Simulation summary

Crystal	Space group	System	Method	Remark	Quadrupole coupling eQVzz/h of ⁴³Ca [MHz]	Net spin on the atom (in its Voronoi cell) [electrons]
wurtzite GaN	P63mc	Ca on Ga's site next to Cd on Ga's site, charge -1, spin 1/2, about Cs symmetry, nucleus: Ca with 4 N at 2.21 to 2.25 Å, part of the defect, 2.24 Å from the atom with the most spin	DD-PBE0 on HSE06 geometries	-	-2.28	0.034
wurtzite AlN	#186	H interstitial paired with Ca incorporated on the Al sublattice (Hᵢ–Ca_{Al}), charge +1, spin 1/2, about C1 symmetry, nucleus: Ca with 5 N at 2.17 to 2.86 Å, part of the defect, 2.24 Å from the atom with the most spin	r2SCAN on HSE06 geometries	-	-3.38	0.048
m-ZrO₂	-	Ta incorporated on the Zr sublattice paired with Ca incorporated on the Zr sublattice (TaZr–CaZr), charge 0, spin 1/2, about C1 symmetry, nucleus: Ca with 7 O at 2.25 to 2.41 Å, part of the defect, 2.28 Å from the atom with the most spin	PBEsol on HSE06 geometries	this charge is never the stable one	1.51	-0.002